DFT results

We ran DFT (r2SCAN) on Ti4W (space group C2/m) (lattice parameters set to WMo4 values) (remark: without LO-TO splitting) and found that its top zone-centre optical mode is 255 cm⁻¹.
We ran DFT (PBEsol) on In2Ba2O5 (space group Ima2) (+2% equibiaxial strain in (001)) and found that its lowest Γ-point phonon frequency excluding acoustic modes (imaginary reported as negative) is 77.81 cm⁻¹.